DFT results

reaction H2* + O* → OH* + H* on Mo/Si-terminated tetragonal MoSi2(110) | rev-vdW-DF2 | H–H distance at the transition state (breaking bond): 1.03 Å | H···O distance in the TS geometry (bond making): 1.33 Å | rigid-slab imaginary frequency at the first-order saddle point, given as a positive number: 1311 cm^-1 | net atomic Bader charges summed over the adsorbate in the transition state: -1.34 e | ΔE_ZPE‡ for the forward reaction: -0.05 eV
shorted PbTiO3-based FeCAP (P4mm phase, (001) orientation) with Pt(001) electrodes, 17 cation planes thick, ending in TiO2, fcc Pt strained to fit the film, abrupt single-domain model, with Nb in place of all the outermost cations at its top interface, at the top electrode | PBEsol with a finer k-mesh on r2SCAN+rVV10 geometries (remark: the same calculation in r2SCAN+rVV10 missed its lab check; a band edge may be pinned at the Fermi level; includes any change in the interface's bonding) | Φ_n(P away from electrode) − Φ_n(P toward electrode): -0.25 eV
gas-phase reaction NiI2 + SiH4 → NiHI + SiH3I | r2SCAN-D4//PBE0-D3(BJ) (remark: not checked against measurements; the saddle lies below the separated products; oxidative addition wasn't searched) | enthalpy of activation at 298 K (one step, relative to separated reactants): 61.2 kJ mol⁻¹
the reaction Ru(dmbd)(CO)3* → Ru(CO)3* + dmbd* on Ru(0001), dmbd: 2,3-dimethylbutadiene | RPBE//rev-vdW-DF2 (remark: a ligand is bound by another atom than usual; the path may rise further; only an estimate, as no saddle converged) | barrier height from the adsorbed reactant to the transition state: 1.12 eV
otherwise H-terminated Si(001)-(2×1), reaction SiH3* + H* → SiH2* + H2(g) (elimination from an adsorbed fragment; the group's H leaves with the other site's H) at the two atoms of one dimer (Ge-SiH3 and Ge-H), 2.36 nm² surface cell | rev-vdW-DF2//r2SCAN+rVV10 (remark: not checked against measurements; the path's product lies well above the lowest) | ΔE_rxn (separated products): 2.26 eV
stack of SiO2 on 4H-SiC(11-20), heterointerface 2 | HISS (remark: one small model of the interface; the same calculation in HSE06 missed its lab check) | valence band offset (VBM of 4H-SiC less that of amorphous SiO2): 2.43 eV | conduction band offset (CBM of amorphous SiO2 less that of 4H-SiC): 2.44 eV
β-Si3N4(0001) with 6.0 NH2 and 6.0 NH per nm², etch step (*N)2SiF2 + H(g) → (*N)SiF2• + *NH (H• breaking the Si-N back bond, from the N side; once the site has reacted with 1 HF; the site also has a dative bond to *NH2), 1.50 nm² cell | transition-state theory on rev-vdW-DF2//r2SCAN+rVV10 (remark: r2SCAN+rVV10 missed its lab check on barriers; semilocal DFT tends to lower or remove radicals' barriers) | log10 of the rate in s⁻¹ at which a free site reacts over the barrier with the gas at 1 Torr, 25 °C: -0.5 | log10 of the rate in s⁻¹ at which a free site reacts over the barrier with the gas at 1 Torr, 250 °C: 1.8 | log10 of the rate in s⁻¹ at which a free site reacts over the barrier with the gas at 1 Torr, 600 °C: 2.9
intergranular diffusion of oxygen along the Σ5(210)[001] symmetrical tilt boundary of bcc molybdenum | GGA-PBEsol (remark: the same calculation in r2SCAN missed its lab check) | activation energy Q for diffusion parallel to [001], incl. any defect formation: 0.78 eV | activation energy Q for diffusion parallel to [1-20], incl. any defect formation: 1.69 eV
third transition state in the aqueous cleavage of the Si-N bond of Si(NHSiH3)3-NH2 (a cluster model of silicon nitride) by HO2⁻ (keeping its O-O bond), 3 further explicit waters, etchant at 1 mol/L, associative path; at this point: Si-O forms | B3LYP-D4/C-PCM | Si(central)–N(leaving) bond length: 2.041 Å | magnitude of the imaginary wavenumber: 91 cm^-1 | incipient Si–O bond length: 2.570 Å | ∠(incoming group···central atom–leaving group): 79 deg
O3 on a-Al2O3 with 7.2 F per nm², non-dissociative adsorption, θ = 0.90 nm⁻² | HSE06-D3//r2SCAN+rVV10 (remark: not checked against measurements; the gap nearly closes, so it's sensitive to the cell and method; one small patch, and a learned potential made the glass; the surface is metastable, as it has a lower form) | adsorption energy E_ads (negative = exothermic): -0.54 eV
amorphous In-Ga-Zn-O (In:Ga:Zn = 3:1:2), O atom (bonded to 2 In and 1 Ga; 2.60 Å from the defect) at interstitial H (charge -1; as H on metal; nearest metals Zn at 1.7 Å, Ga at 1.8 Å, In at 2.6 Å, Ga at 3.2 Å and Zn at 3.2 Å) | HSE06 on r2SCAN geometries (remark: such values missed their lab check; a learned potential made the glass; usually not the lowest form at this charge) | oxygen-17 quadrupolar coupling C_Q: 5.93 MHz
AlN (P63mc), ordered Ga-for-Al substitution (1 per 6 Al sites), wurtzite, charge-neutral Al5GaN6 supercell, space group P31m, uniaxial tension along [0001], other stress components relaxed | r²SCAN | volume change at 15% tensile strain: 12.1 % | volume change at 16.2% tensile strain: 13.5 % | volume change at 17.5% tensile strain: 15.4 %
clean (001) surface of C54-TiSi2, reaction [C2H3O2]* + Ru(tmm)(CO)3 → [C2H3O2]Ru(tmm)(CO)2* + CO (Ru(tmm)(CO)3 = tricarbonyl(trimethylenemethane)ruthenium) at a full inhibitor layer of acetic acid (bound by AcOH → C2H3O2* + H*; 3.2 per nm²), 1.57 nm² supercell | r2SCAN+rVV10 (remark: not checked against measurements; the slab has a lower form) | ΔE‡ relative to the separated reactants: 1.13 eV | activation energy E_a referenced to the adsorbed state: 1.88 eV | E(adsorbed products) − E(separated reactants): -0.52 eV | overall energy change of reaction from isolated reactants to isolated products: 0.61 eV
TaSi2 (P6222), Au on Si's site | RPBE on r2SCAN geometries (remark: not checked against measurements) | dissolution energy of Au with elemental bulk Au and Si as reference states: 1.37 eV
second intermediate in the aqueous cleavage of the Si-N bond of Si(NH2)2(OH)-NHSiH3 (a cluster model of silicon nitride) by water (helped by F⁻), 3 further explicit waters, etchant at 1 mol/L, associative path; at this point: adduct | B3LYP-D4/C-PCM | Si(central)–N(leaving) bond length: 1.747 Å
aqueous reaction of OH⁻ and N(CH3)4⁺ with Si(NH2)3-N(SiH3)2 (a model cluster for Si3N4) that breaks the Si–N bond, associative reaction path, 1 M etchant as a preformed complex, 3 added explicit waters | r2SCAN-D4/SMD//B3LYP-D4 (remark: this method missed its lab check; ωB97M-V's Si-N barriers are far below those from measured etch rates) | ΔG‡ at 25 °C (maximum rise in G from the reactants or any prior minimum): 55.1 kJ mol⁻¹ | base-10 logarithm of the per-bond Eyring rate in s⁻¹ at 25 °C and a pre-associated etchant concentration of 1 mol L⁻¹: 3.1
gaseous MnI2, name: manganese diiodide | ωB97M-V//ωB97X-D3(BJ) (remark: spin-contaminated) | I 5p contribution to the orbital from which the electron is removed in vertical ionisation: 96 % | √⟨r²⟩ of the orbital emptied upon vertical ionization: 2.3 Å
CH3CH(CH3)NH2 adsorbate on CoSi2(111), Si-terminated | rev-vdW-DF2 (remark: this method missed its lab check) | E_ads (negative if bound): -1.24 eV | formation energy (gas-phase references: CH4, NH3, H2): 0.84 eV
gaseous IrI2⁺, triplet, cation of: iridium diiodide | ωB97M-V//ωB97X-D3(BJ) (remark: a ground state's spin is unsure) | ΔE_el(triplet → quintet): 0.11 eV
isolated neutral In–Hf atom pair, most stable electronic state found, E = 0 for the dissociated atoms | scalar-relativistic MP2 (remark: not checked against measurements; lacks spin-orbit coupling, which matters here; less sure, as one determinant describes the pair poorly) | interatomic potential energy U(r) at r = 1.8 Å: 10.03 eV | interatomic potential energy U(r) at r = 2.2 Å: 0.836 eV
NbRh (P4/mmm), at the r2SCAN equilibrium geometry | HSE (remark: the lattice has imaginary phonons at 295 K in one or more functionals) | (ρ₀λ)_a, constant mean free path: 5.95 ×10⁻¹⁶ Ω m² | resistivity–mean free path product for transport along c, constant-λ approximation: 5.75 ×10⁻¹⁶ Ω m² | product of bulk resistivity and electron mean free path ρ_0λ (constant λ, conductivity averaged over directions): 5.88 ×10⁻¹⁶ Ω m²
dissociative electron attachment to gas-phase HSO2 yielding SO2⁻ + H | B2GP-PLYP-D3(BJ)//ωB97X-D3(BJ) (remark: not checked against measurements) | thermodynamic threshold energy at 0 K: -0.46 eV
gaseous 1,3-diisopropyltriazene (Htriaz), C atom (bonded to 3 H and C; C-C 1.52 Å; one of 2 alike), free gas-phase molecule | RPBE ΔSCF on r2SCAN+rVV10 geometries | C 1s photoelectron peak position on a vacuum-referenced binding-energy scale calibrated with one experimental line: 290.15 eV | ΔBE(C 1s) vs. gas-phase CH4 (reference C bonded to 4 H): -0.69 eV
an O vacancy in a stack of amorphous SiO2 between TiN(001) electrodes with 1.7 more O per nm², 2.0 Å from the electrode's outer plane at interface 1, at a site bonded to 2 Si + 1 Ti, 8.6×10¹³ per cm² | GGA-PBEsol (remark: one site in one model; only its sign was checked against measurements) | electron injection barrier shift (positive = EWF increase): 0.02 eV